## calcium copper silicide (CaCu₂Si) (R3̄m, rhombohedral), (101̄0) surface, d_slab = 7.1 Å
DFT-r2SCAN results
surface energy: 1.40 J/m^2

## titanium sulfide (TiS) (P6₃/mmc, hexagonal), (112̄0) surface, d_slab = 11.2 Å
DFT-HSE06 results
remark: doubtful: it includes the strain energy of another functional's geometry
surface energy: 1.22 J/m^2

## intermetallic IrNi₅ (101̄0) surface (P6̄2m, hexagonal), d_slab = 3.8 Å
DFT-HSE06 results
remark: doubtful: it includes the strain energy of another functional's geometry
surface energy: 1.60 J/m^2

## intermetallic Ca₄YIn₅ (110) surface (P4/mmm, tetragonal), d_slab = 5.4 Å
DFT-HSE06 results
remark: doubtful: it includes the strain energy of another functional's geometry
surface energy: 0.74 J/m^2

## intermetallic RhCo₂Ni (100) surface (I4/mmm, tetragonal), d_slab = 3.6 Å
DFT-r2SCAN results
surface energy: 2.26 J/m^2

## lead tin sulfide (PbSnS₂) (Pmmn, orthorhombic), (010) surface, d_slab = 8.8 Å
DFT-PBEsol results
surface energy: 0.28 J/m^2

## intermetallic WRu₁₂ (001) surface (Im3̄, cubic), d_slab = 10.7 Å
PET-OMat-S (machine-learned potential) results
surface energy: 2.69 J/m^2

## RhAsTe (010) surface (P2₁/c, monoclinic), d_slab = 6.2 Å
DFT-r2SCAN results
surface energy: 1.00 J/m^2

## rubidium sodium manganese fluoride (Rb₂NaMnF₆) (I4/mmm, tetragonal), (100) surface, d_slab = 5.9 Å
DFT-r2SCAN results
surface energy: 0.45 J/m^2

## intermetallic Pu₂Pd₂In (101) surface (P4/mbm, tetragonal), d_slab = 6.9 Å
PET-OMat-S (machine-learned potential) results
remark: not the ground state
surface energy: 1.04 J/m^2

## intermetallic YScAg₄ (100) surface (Cmmm, orthorhombic), d_slab = 7.6 Å
DFT-PBEsol results
surface energy: 1.15 J/m^2

## intermetallic NbPt₈ (001) surface (I4/mmm, tetragonal), d_slab = 5.9 Å
rMS-RPBEl results
remark: doubtful: it includes the strain energy of another functional's geometry
surface energy: 2.32 J/m^2